Bi2Si2O7 in C2/m, (001) surface, ending in half a plane of Bi over 3 O, from the bulk band edges by r2SCAN -> ionization energy 3.99 eV
Be2GeSiN4 in I-4, no. 82, (110) facet, outermost layer BeSiN2, subsurface BeGeN2, from the bulk band edges by HSE06 -> ionization energy 7.47 eV
Sr2NbO3N in Cmcm, no. 63, (001) facet, outermost layer half a layer of ON, subsurface Sr2NbO2, from the bulk band edges by HSE06 -> ionization energy 5.34 eV
C24H32CuN4O6 in P-1, (011) surface, ending in H (out of 3 H) over 2 H (out of 3 H) and 2 H, from the bulk band edges by r²SCAN+rVV10 -> ionization energy 5.08 eV
HZO (HfZrO4) in Cmmm, no. 65, (100) facet, outermost layer O, subsurface HfZrO2, from the bulk band edges by r2SCAN -> ionization energy 7.72 eV
Zn2SnGeN4 in I-4, no. 82, (110) facet, outermost layer ZnGeN2, subsurface N, from the bulk band edges by r2SCAN -> ionization energy 6.19 eV
Sr4AgF10 in R-3m, no. 166, (01-15) facet, outermost layer 5 F, subsurface Sr4Ag, from the bulk band edges by HSE06 -> ionization energy 7.49 eV
AlCr5Se8 in F-43m, (111) surface, ending in half a plane of Cr over Cr and 4 Se, from the bulk band edges by HSE06 -> ionization energy 5.21 eV